Calculated properties

Formula  Space group  System  Method  Remark  Result
PbWF6  Fm-3m  using the CaWF6 cell parameters  r2SCAN  -  average nearest-neighbor distance 1.965 Å; mean bond length between the Pb site and its 6 nearest neighbours 2.287 Å
Ti3MoRh2  P4/mmm  using the Ti3MoCu2 cell parameters  r2SCAN  -  average nearest-neighbor distance 2.659 Å; mean bond length between the Rh site and its 14 nearest neighbours 2.860 Å
Pb3Sn2S4Se  R3m  +1.6% (0001) biaxial strain, out-of-plane dimension fixed  r2SCAN  doubtful  average nearest-neighbor distance 2.991 Å
2H-tungsten(IV) sulfide  -  uniaxially strained by -4.5% along [1-100], zero transverse strain  r2SCAN+D3(BJ)  -  average nearest-neighbor distance 2.371 Å; min. W–1NN distance 2.371 Å; maximum first-shell bond length around tungsten 2.400 Å